Simulation summary

With HSE06, we obtain for an O vacancy adjacent to La on the Zr site in m-ZrO₂ (charge 0, spin 1/2, on the O site with 3 Zr at a mean 2.09 Å, about C1 symmetry, nucleus: O with 4 Zr at 2.15 to 2.33 Å, 2.15 Å from the atom with the most spin) a site-projected net spin of p character (PAW sphere) of 0.014 electrons. Calculations on one Ar atom in amorphous ZrSiO4 (at one cell's bottleneck, in a ring of 3 Zr, 4 Si and 7 O atoms, centred 1.46 Å from the nearest atom of the undisturbed glass, closest contact Ar to O 2.47 Å) with PBE0-D3(BJ) on r2SCAN+rVV10 geometries (remark: not checked against measurements; a learned potential made the glass; bonds of the glass change) yield an activation energy of permeability (peak of the lowest-barrier path across the glass, gas-phase reference) of 2.93 eV and an Ea for diffusion (highest transition state on the easiest route through the glass vs. the most stable site) of 3.00 eV. Calculations on an ordered monolayer of the thiol C18H38S (R-SH → RS* + ½ H2, R = octadecyl) on clean Cu(110) single-crystal surface (4.46 molecules per square nanometre, with 2 in the computational cell) with rev-vdW-DF2 (remark: this kind of calculation missed its lab check; without the metal adatoms that real thiolates bind; such tilts were far too large) yield a mean chain tilt from the substrate normal of 42 deg. With r2SCAN ΔSCF on r2SCAN+rVV10 geometries, we obtain for a Si atom (bonded to 3 C and Cl) of intact adsorbed SiMe3Cl on hydroxylated monoclinic HfO2(-111), with 2.3 terminal OH, 2.3 bridging OH and 2.3 H2O per nm² (coverage 0.76 per nm²) (remark: its lab check passed, but had no case like this) a binding energy Eb of the silicon 2p3/2 level with respect to the vacuum level of the surface without adsorbates (calibrated to one measured line) of 106.55 eV. With LAK on r2SCAN geometries, we obtain for a Zn atom (bonded to 4 O; 3.02 Å from the defect) at interstitial H (charge -1; as a hydroxyl; nearest metals In at 2.5 Å, Zn at 2.6 Å, In at 2.7 Å, In at 2.7 Å and Zn at 2.8 Å) in amorphous In-Ga-Zn oxide (In:Ga:Zn = 1:2:1) (remark: such values missed their lab check; a learned potential made the glass; it may ionize in a larger cell; metals trap two of the electrons, and in HSE06 such forms are almost never as stable as charge +1; includes a lasting rearrangement of the glass) a ⁶⁷Zn quadrupolar coupling constant C_Q of -22.5 MHz. With r²SCAN, we obtain for Mn in fcc Rh (at the Σ3 (112)[11̄0] STGB) (replacing Rh, 2.83 solute atoms per nm²) (remark: the solute's site lies off the boundary plane) a minimum Mn–Rh separation of 2.65 Å, a Bader charge of the Mn solute of 0.91 e, an increase in normal expansion over the pure, solute-free grain boundary of 0.00 Å and a μ(Mn solute) of 3.66 Bohr magnetons. Calculations on gaseous Pd(OH)(hfac) (name: (hexafluoroacetylacetonato)(hydroxo)palladium) with G0W0@ωB97X-D3(BJ)//ωB97X-D3(BJ) (remark: not checked against measurements) yield a BE of occupied level 25 (levels counted from the highest, degeneracies grouped) of 26.1 eV, a BE of occupied level 26 (levels counted from the highest, degeneracies grouped) of 29.7 eV, a BE of occupied level 27 (levels counted from the highest, degeneracies grouped) of 33.3 eV and a BE of occupied level 28 (levels counted from the highest, degeneracies grouped) of 38.6 eV. Calculations on an In atom (neighbours O at 2.07, 2.08, 2.11, 2.12 and 2.26 Å; nearest metal Ga at 3.02 Å; 2.19 Å from the defect) at an O vacancy (charge +2; the missing O was bonded to 2 In and 1 Ga; nearest metals Ga at 2.1 Å, In at 2.2 Å, In at 2.4 Å, Ga at 2.9 Å and Ga at 3.4 Å) in amorphous InGaO_x (In/Ga = 1/2) with HSE06 on r2SCAN geometries (remark: such values missed their lab check, which had only other elements; a learned potential made the glass) yield a ¹¹⁵In quadrupolar coupling constant C_Q of -237 MHz and a quadrupolar asymmetry parameter ηQ of 0.48. Calculations on an O vacancy adjacent to Sc on the Hf site in ordered Hf₀.₅Zr₀.₅O₂ (Pc) (O position, neighbour shell 2 Hf + 2 Zr averaging 2.19 Å, spin moment 1 μB at q = -2, 0 μB at q = -3, metastable at q = -3) with r²SCAN (remark: the pair isn't bound at some charges; one charge would lose its carrier to a band) yield a mass-weighted structural difference ΔQ = (Σ mi ΔR_i²)^½ between charge states -2 and -3 of 1.69 amu^½ Å and a maximum displacement of any atom between the q = -2 and q = -3 geometries of 0.10 Å. With r2SCAN+rVV10//rev-vdW-DF2, we obtain for atomic Si adsorbed on Ru/Si-terminated CsCl-type RuSi(110) precovered with 14.4 Si per nm² (0.97 nm² cell) (remark: the same calculation in rev-vdW-DF2 missed its lab check on clean surfaces; the surface itself rearranges; an adsorbed state may be short-lived) an E_form using SiH₄ gas and H₂ gas as references of 0.27 eV and an adsorption energy difference from the bare surface (positive if weaker) of 0.19 eV. Calculations on a Zr atom (in C11H24N3Zr; bonded to 3 N and 5 C, and to O of the surface) of reacted ZrCp(NMe2)3 (turned into C11H24N3Zr (with H from the slab, on O)) on Si₀.₅Ge₀.₅(100) slab with one Si-bound OH and one Ge-bound H per dimer, alternating between the two sides of the row (at a coverage of 0.82/nm²) with HSE06 ΔSCF on r2SCAN+rVV10 geometries (remark: its lab check passed, but had no case like this; one random arrangement of the alloy; its calibration, in a metal, may not carry over; other products may be lower; less sure, as electrons probably drifted into a level that the hole pulls down; less sure for a transition metal in a compound) yield a binding energy Eb of the zirconium 3d5/2 level with respect to the vacuum level of the surface without adsorbates (calibrated to one measured line) of 185.14 eV. Calculations on an O atom (bonded to 3 In and 1 Ga; 2.64 Å from the defect) at interstitial H (charge +1; as a hydroxyl; nearest metals Ga at 2.5 Å, In at 2.6 Å, Ga at 2.6 Å, In at 2.7 Å and In at 2.8 Å) in amorphous In-Ga-Zn-O (In:Ga:Zn = 3:2:1) with LAK on r2SCAN geometries (remark: such values missed their lab check; a learned potential made the glass) yield an oxygen-17 quadrupolar coupling C_Q of 2.52 MHz. With r2SCAN molecular dynamics, we obtain for the recoil ejection of AlO from the surface of (111)-oriented aluminum with 3.6 × 10¹⁴ oxygen atoms/cm² added to its bare surface (AlO with its shared ligands kicked outward normal to the surface, its Al bonded to 6 surface Al and 1 surface O atoms, its O atoms making 2 bonds to surface Al, Al 0.61 Å under the uppermost atom, 0.83 nm², 0 K, one run at 12.33 eV recoil) a net restoring force F acting on the recoiling AlO at 175.65 fs of 0.25 eV/Å. With r2SCAN+rVV10, we obtain for Ag on the Al site in ordered Ga₀.₅Al₀.₅Sb (P4̄m2) (atomically ordered alloy) (remark: the spin is unsure) an unpaired-electron count n_unp at a net charge of -1 of 1, an unpaired-electron count n_unp at a net charge of -2 of 0.0 and a m_loc(Ag), q = -1, PAW-sphere projection of 0.06 Bohr magnetons. Calculations on an O atom (bonded to N and Si of the surface) of reacted atomic O (turned into H2NO (with NH2 from the slab, on Si)) on (101)-oriented α-cristobalite SiO₂ with 4.9 × 10¹⁴ surface NH₂ groups/cm² (at a coverage of 0.61/nm²) with r2SCAN+rVV10 (remark: one of several forms of this termination; the surface is metastable, as it has a lower form; other products may be lower) yield a bond length between adsorbate O and surface N of 1.45 Å, a bond length between adsorbate O and surface Si of 1.64 Å and a vertical distance above the highest heavy atom of the adsorbate-free surface of 0.1 Å. Calculations on polar orthorhombic ZrO₂ (space group Pca2_1) with 6.25% of the cations replaced by Ca and 12.5% by Nb (unstressed, one Zr₂₆Nb₄Ca₂O₆₄ SQS, uniform polarization inversion, polar → tetragonal → reversed polar) with LDA (remark: the same calculation in r2SCAN+rVV10 missed its lab check; real films switch at far lower fields) yield an intrinsic coercive field from the maximum slope of the switching path, forward of 8.8 MV/cm and an Ec (intrinsic, max. path slope, backward) of 11.6 MV/cm. With r2SCAN on r2SCAN+rVV10 geometries, we obtain for a Si atom (bonded to 3 Cl and Si; one of 2 alike) of intact adsorbed Si2Cl6 on uncovered (110) face of tungsten (at a coverage of 0.88/nm²) (remark: at best metastable, as a reacted form is lower) a Bader effective charge of silicon in the ground state of 2.11 e, a Bader charge of Si with the core hole (hole charge included) of 0.98 e and a core-hole-induced increase in the adsorbate's Bader electron count (overestimates CT) of 0.99. Calculations on a single N atom inserted into amorphous Ti₃₅Al₁₅N₅₀ (in one cell, at the most stable site, with nearby atoms Al 1.84, Ti 1.89, Ti 2.06, Ti 2.26, Ti 2.40 Å away, without zero-point energy) with PBEsol on rescaled r2SCAN geometries (remark: not checked against measurements; a learned potential made the glass) yield a solution energy E_sol at the lowest-energy site (per atom, referenced to N₂ gas) of -2.41 eV. Calculations on oxygen interstitial close to the amorphous Al₂O₃/amorphous InGaZnO₄ interface (3.0 Å into the amorphous InGaZnO4 from interface 2, bonded to 1 In + 1 O + 1 Zn at charge 0, bonded to 1 Al + 2 In + 1 Zn at charge -2, Fermi level at the VBM of amorphous InGaZnO4, against O2 molecules) with HISS (remark: one site in one model; not converged with the cell's size; its depth differs with its charge; not checked against measurements) yield a ΔHf (q = -1) of 3.43 eV. With ωB97M-V//r2SCAN+rVV10, we obtain for the ligand transfer F* + SiFCl3 → Cl* + SiF2Cl2, which hands Cl to a top La atom (originally bonded to 9 F) on (0001)-oriented LaF₃ surface (1.33 nm² supercell) (remark: r2SCAN+rVV10 missed its lab check on barriers; a lower path may exist; other bonds change too) a barrier height measured from the adsorbed state of 0.43 eV, a transition-state energy vs. reactants at infinite separation of -0.38 eV and an energy barrier of the back reaction from the adsorbed products of 0.84 eV. Calculations on wurtzite ZnO with Be on 25% of the cation sites ((0001) film at +1% biaxial strain, one quasi-random Zn36Be12O48 cell, uniform polarization reversal through the layered hexagonal structure) with r2SCAN+rVV10 (remark: not checked against measurements) yield a barrier height for polarization switching of 206.4 meV per formula unit, an energy of the switched state relative to the initial state, with the dopant sites unchanged of -2.9 meV per formula unit and a spontaneous polarization Ps (half the switched charge along c) of 88.5 μC/cm2. Calculations on vacancy-mediated Nb diffusion in AlIr (Pm3̄m) (substituting for Ir, as a complex with a vacant Ir site) with RPBE on r2SCAN geometries (remark: not checked against measurements) yield a solute–vacancy binding enthalpy at 0 K (positive when the pair is bound) of -0.01 eV. Calculations on one CO molecule in non-crystalline TiSi₂O₆ (static geometry at the minimum-energy site of one simulation cell, centre 3.12 Å from the closest atom of the guest-free glass, closest contact C···Ti = 2.44 Å) with r2SCAN+rVV10 (remark: a learned potential made the glass) yield a rigid-host harmonic ω_max of the guest of 2210 cm^-1, a 2nd highest harmonic normal-mode frequency of the gas species with the glass network fixed of 300 cm^-1, a 3rd highest harmonic vibrational wavenumber of the guest in the rigid glass of 280 cm^-1, a 4th highest harmonic eigenfrequency of the guest with the glass immobilised of 160 cm^-1, a 5th highest harmonic eigenfrequency of the guest with the glass immobilised of 70 cm^-1 and a 6th highest harmonic eigenfrequency of the guest with the glass immobilised of 50 cm^-1. With HSE06, we obtain for a vacancy of P in zinc-blende GaP (F-43m) (net spin 0 μB at charge -1 and 1 μB at charge -2) (remark: one charge is never the lowest (negative U)) a mass-weighted structural difference ΔQ = (Σ mi ΔR_i²)^½ between charge states -1 and -2 of 3.44 amu^½ Å and a maximum displacement of any atom between the q = -1 and q = -2 geometries of 0.20 Å. Calculations on Tc on In's site in bixbyite In2O3 (Ia-3) (charge +3, spin 1/2, on the In site with 6 O at a mean 2.19 Å, about C2 symmetry, nucleus: Tc with 6 O at 1.78 to 2.18 Å, part of the defect and with the most spin) with PBEsol on HSE06 geometries (remark: not checked against measurements) yield a CQ(⁹⁹Tc) of -14.2 MHz. With GGA-PBEsol, we obtain for the band of the in-plane vibration of H bonded to three Mo (mixed with the up-and-down vibration of H bonded to three Mo; the higher in wavenumber of 2 such; one mode per cell) at the reacting site after the step H2O → OH* + H* (H2O dissociates at a bond to H) on uncovered (110) face of molybdenum (1.1 nm² surface cell) (remark: such values missed their lab check in r2SCAN+rVV10; the product may have lower forms) a harmonic wavenumber of 819 cm^-1. Calculations on an O atom (neighbours Ga at 1.81 Å (which has 4 O), Ga at 1.96 Å (5 O), Ga at 1.98 Å (5 O)) in amorphous InGaO_x (In/Ga = 1/5) (undefected host, quenched structure no. 2, broadening width 1 eV, energies corrected to reproduce the experimental peak in ZnO) with LAK with a full core hole on r2SCAN geometries (remark: such values missed their lab check; a learned potential made the glass) yield an oxygen K-edge photoabsorption onset (defined by σ reaching 0.25 Mb) of 531.85 eV, an absorption-weighted mean photon energy ⟨E⟩ at the O K edge from 528 to 548 eV of 539.03 eV, an O K-edge XANES peak energy (peak 1 of 4) of 533.6 eV, an E_peak (O K-edge XAS, 2nd of 4 peaks) of 536.3 eV, a hν at O K-edge XAS peak 3 of 4 of 538.5 eV and an energy of the 4th of 4 peaks in the oxygen K-edge X-ray absorption spectrum of 540.5 eV. With r2SCAN ΔSCF on r2SCAN+rVV10 geometries, we obtain for a C atom (in C5MoO5; bonded to O and Mo; one of 2 alike) of reacted Mo(CO)6 (split into C5MoO5 (on Ni) and CO (on Ni)) on uncovered (111) face of nickel (at a coverage of 1.20/nm²) (remark: not checked against measurements; other products may be lower) a C 1s core-level shift (work function of the adsorbate-free surface added) with respect to C bound to O and Mo in gaseous molybdenum hexacarbonyl of -2.86 eV, an initial-state part of the C 1s shift (relative to C bonded to O and Mo in gaseous hexacarbonylmolybdenum, after adding the adsorbate-free surface's work function) of -0.21 eV and a final-state (screening) part of the C 1s shift (relative to C bonded to O and Mo in gaseous hexacarbonylmolybdenum, after adding the adsorbate-free surface's work function) of -2.65 eV. With ωB97M-V/SMD//B3LYP-D4, we obtain for water-induced Si–O bond scission in aqueous Si(OH)F₂-OSiH₃ (a molecular model of SiO₂) (associative path, 1 extra explicit water, pure water) (remark: this method missed its lab check; in ωB97M-V/SMD it lies below a neighboring minimum, so is no barrier from that side) a G(TS3, H transfer) − G(isolated reactants) at 25 °C of 54.4 kJ/mol and a TS4 Gibbs energy ΔG referenced to the separate reactants at 25 °C (Si–O bond rupture) of 38.6 kJ/mol. Calculations on Mo on Cd's site in zinc-blende CdTe (F-43m) (net spin 3 μB at charge +1 and 4 μB at charge 0) with r²SCAN (remark: such values missed their lab check) yield an emission linewidth at 0 K for hole capture by the 0 charge state of 0.12 eV. Calculations on the reaction O-H* + TiCp(NMe2)3 → O-Ti(NMe2)3* + CpH (first ligand exchange) on hydroxylated TiO₂ (anatase) (001), 4.7 terminal OH/nm^2 (1.28 nm² supercell) with HSE06-D3(BJ)//r2SCAN+rVV10 (remark: not checked against measurements; charge probably enters the slab's conduction band, so it's sensitive to the k-mesh and method) yield a binding energy before reaction (negative if bound) of -0.84 eV. Calculations on the reaction Ru(Me-amd)2(CO)2* → Ru(Me-amd)2(CO)* + CO* on Ru(10-15) precovered with 5.9 Si per nm² (1.69 nm² cell, Me-amd: N,N'-dimethylacetamidinate) with r2SCAN+rVV10//rev-vdW-DF2 (remark: the same calculation in rev-vdW-DF2 missed its lab check on clean surfaces' barriers; an adsorbed state may be short-lived; no saddle, as the path falls straight to the products) yield a peak energy of the proposed reaction pathway with respect to the adsorbed reactant of 0.03 eV.